We ran RPBE//rev-vdW-DF2 on the reaction Mo(N(CH3)2)4* → Mo(CH3NCH2)(N(CH3)2)3* + H* on Mo(110) precovered with 3.4 N(CH3)2 per nm² (supercell area of 1.75 nm²) (remark: the barrier may be too low, as DFT didn't follow the whole path) and found that its transition-state energy referenced to the vapor-phase reactant is 4.35 eV and its ΔE_TS relative to the clean surface (gas-phase reference for both) is 4.61 eV.
When a t-Hf0.5Zr0.5O2 (110) slab in vacuum (P42/nmc, 6 cation layers) (indexed using lattice parameters 3.6, 3.6 and 5.2 Å, Hf planes alternating with Zr planes, 1 O-to-NH exchange(s) per 26 Å² on each of the two surfaces) is calculated with r2SCAN+rVV10 (remark: not checked against measurements; it may have no barrier to the lower form; only metastable), the interlayer separation Δz between cation planes 1 and 2 (plane 1 at the surface, two-face average) is 2.550 Å, the interlayer separation Δz between cation planes 2 and 3 (plane 1 at the surface, two-face average) is 2.577 Å and the interlayer separation Δz between cation planes 3 and 4 (plane 1 at the surface, two-face average) is 2.563 Å.
When the aqueous half-reaction [RuF(OH)4(H2O)]⁻ + e⁻ ⇌ [RuF(OH)4(H2O)]²⁻ is calculated with LC-ωPBE-D3(BJ)/SMD//B3LYP-D4 with no outer waters and a literature proton hydration energy (remark: the same calculation in ωB97M-V/SMD missed its lab check; the method's mean absolute error on like measurements is 0.44 V), the E° vs SHE is -0.50 V.
We ran scalar-relativistic r2SCAN on a free pair of neutral iron and cesium atoms (putative electronic ground state) and found that its E_HOMO at R = 2.2 Å is -3.18 eV, its E_HOMO at R = 2.4 Å is -3.16 eV and its E_HOMO at R = 2.6 Å is -2.85 eV.
When the reaction Mo(cht)(CO)3 → Mo(cht)(CO)2* + CO (Mo(cht)(CO)3 = tricarbonyl(cycloheptatriene)molybdenum) on a-Si3N4 with 4.3 NH2/nm² and 4.3 NH/nm² (10 Pa gas pressure, 1.16 nm² cell) is calculated with transition-state theory on HSE06-D3(BJ)//r2SCAN+rVV10 (remark: r2SCAN+rVV10 missed its lab check on sticking probabilities; its edge-sharing tetrahedra may be unusually reactive; one patch of a glass that a learned potential made; the slab has a lower form), the Arrhenius activation energy referenced to the adsorbed state at 250 °C is 1.50 eV, the log k (base 10, k in s⁻¹) for the surface reaction from the adsorbed state at 250 °C is -2.3, the log10 of the reverse rate constant in s⁻¹ at 250 °C is 4.1 and the log10 of the reaction probability at 250 °C is -11.2.
We ran PBEsol on r2SCAN+rVV10 geometries on a t-HfO2 (112) slab in vacuum (P42/nmc, 8 cation layers) (Miller indices referred to a 3.6 × 3.6 × 5.2 Å cell, 1 NH3 adsorbed per 36 Å² surface cell on each side) (remark: not checked against measurements) and found that its total energy of the corresponding bulk phase relative to the bulk m-phase (P21/c) is 134.8 meV per cation.
We ran B2GP-PLYP-D3(BJ)//ωB97X-D3(BJ) on the gas-phase dissociative electron attachment e⁻ + MoPhF5 → MoF5 + Ph⁻ (remark: not checked against measurements) and found that its E_th (thermochemical, 0 K) is 0.59 eV.
We ran DD-PBE0 + transition-state theory with r2SCAN prefactors on O-site vacancy in an amorphous InGaZnO4 model cooled at 3 K/ps (averaged across samples) (remark: a learned potential made the glass; not checked against measurements) and found that its lg(D / cm² s⁻¹) at 100 °C, Fermi level at E_C, with trapping at charge 0 is -27.1, its lg(D / cm² s⁻¹) at 200 °C, Fermi level at E_C, with trapping at charge 0 is -21.4, its lg(D / cm² s⁻¹) at 300 °C, Fermi level at E_C, with trapping at charge 0 is -17.6 and its lg(D / cm² s⁻¹) at 400 °C, Fermi level at E_C, with trapping at charge 0 is -15.0.
We ran r2SCAN on an O atom (bonded to 2 In and 1 Ga; 3.96 Å from the defect) at interstitial H (charge -1; as a hydroxyl; nearest metals In at 2.5 Å, Ga at 2.5 Å, In at 2.6 Å, In at 2.6 Å and In at 2.9 Å) in amorphous In-Ga mixed oxide with a molar In-to-Ga ratio of 2:1 (remark: not checked against measurements; a learned potential made the glass; it may ionize in a larger cell; metals trap two of the electrons, and in HSE06 such forms are almost never as stable as charge +1; includes a lasting rearrangement of the glass; without the cell's charged background, about 0.2 eV higher per unit of positive charge; with the core hole its sign may differ) and found that its initial-state O 1s core-level binding energy shift relative to the O average in the defect-free film is -0.52 eV and its initial-state ΔBE(O 1s) vs. the same atom without the defect is -0.01 eV.
We ran r2SCAN+rVV10 on an Al atom (bonded to O and 2 C, and to N of the surface) of intact adsorbed AlMe2(OiPr) on (3NH2 + NH3)/AlN(0001) with one adsorbate on each top-layer Al (surface concentration Γ = 1.00 nm⁻²) (remark: the slab has an unscreened polarization field) and found that its Al-O bond distance is 1.76 Å, its Al-C bond distance is 1.98 Å, its Al(adsorbate)-N(surface) bond distance is 2.00 Å and its vertical position with respect to the top non-H surface atom prior to adsorption is 2.0 Å.
We ran ωB97X-D3(BJ) on the transition state of the gas-phase reaction Si(CH3)2(N(CH3)2)2 + SiF(OSiH3)3 → SiF(CH3)2(N(CH3)2) + Si(OSiH3)3(N(CH3)2) (singlet path; second reactant: a molecular model of a fluoride; surface modeled: silica) and found that its interatomic distance R(Si-N) of the incipient bond is 1.78 Å and its Mayer bond order between the bond-forming Si and N atoms is 0.94.
When fcc Al Σ3(112)[1-10] symmetrical tilt grain boundary with Si solute (areal solute density 1/0.78 nm⁻²) is calculated with RPBE (remark: only its sign in r2SCAN was checked against measurements), the Δ(2γ_int) per solute atom in the Rice-Wang model, solute in the as-cleaved position (negative = embrittling) is 0.04 eV.